1. hexagonal chromium disilicide: DFT (r2SCAN) wavenumber of the lowest-lying optical phonon at the Brillouin zone centre (negative if imaginary) 210.5 cm^-1
2. Ta2Nb3TiC6 [Pm], -3.6% uniaxial strain along [010]: r2SCAN+rVV10 electronic density of states near the Fermi level (within about 0.4 eV) 0.322 states/eV per atom
3. LaBiAl2O6 [P4/mmm]: PET-OMat-S (machine-learned potential) volume per atom 11 Å^3/atom
4. boron nitride (BN) [P-6m2], started as P-6m2: rev-vdW-DF2 K_0 140 GPa [measured: BN (zincblende, F-43m): bulk modulus 382 GPa (angle-dispersive XRD)]
5. GaAl2BN4 [P3m1]: DFT-PBE calculated bandgap 3.5 eV
6. Ge2Si [Imm2], at 2 GPa: DFT-PBE (remark: doubtful) CBM effective mass 0.19 mₑ
7. Ba2Cu2CS [P-6m2]: DFT-PBEsol volume per atom 20 Å^3/atom
8. HfZrSe4 [R-3m], +1% biaxial strain in the (0001) plane: DFT (r2SCAN) total density of states (TDOS) at E_F 0.159 states/eV per atom, strain energy E_s 2.352 meV/atom, mean in-plane normal stress in the tension-positive convention 1.753 GPa